MnO7SeW (P-3) by r2SCAN+U+rVV10 → crystallographic density Dx 5.94 g/cc, decomposition energy (negative if stable) 69 meV/atom
RuW (Pnma), no spin by r2SCAN meta-GGA → crystallographic density Dx 15.99 g/cc, atomisation energy per atom 7.03 eV per atom, D(EF) 0.794 per eV per atom